DFT results

## Sr4Ca3Co4Sn(PO4)8 [#1]
r2SCAN+U results
largest atomic moment: 2.60 μB
magnetisation: 0.00 T
lead of parallel spins over the best other order: -2 meV per magnetic atom